Computed values

Compound; Symmetry; Case; Method; Remark; Orientationally averaged effective hole mass (harmonic average) [m_e]; measured
α-bismuth(III) oxide; -; +3% biaxial strain parallel to (010); AM05; -; 1.212; -
Si3CO8; Cmmm; -; PBEsol; -; 1.374; -
Ag3AsSe3; #161; -; PBEsol; -; 0.345; -
TiSnBa2O6; #225; -; PBEsol; doubtful; 1.042; -
InScAl2N4; P-42m; -; r²SCAN; doubtful; 2.312; -
Al2GaB3N6; #156; [11-20]–[1-100] shear strain: +1.5%; AM05; -; 0.733; -
lanthanum oxyiodide; #129; -; PBE; doubtful; 0.754; -
Ti2ZrSr3O9; #164; [11-20]–[0001] shear strain: +2.25%; optB88-vdW; -; 1.240; -
ZnPbSeTe; #160; -; LDA; doubtful: the gap is so narrow that the bands may be inverted; 0.335; -
titanium dioxide; #152; +1% strain along the [0001] axis, no transverse cell relaxation; WC; doubtful; 1.628; unstrained TiO2 (anatase, I41/amd): hole mass = 0.8 m_e (298 K)
h-BN; P63/mmc; +1% biaxial strain in the (0001) plane, other dimensions held; rev-vdW-DF2; doubtful; 1.186; -
HfZrO4; P-4m2; on the lattice of HfTiO4; PBEsol+U; -; 0.977; -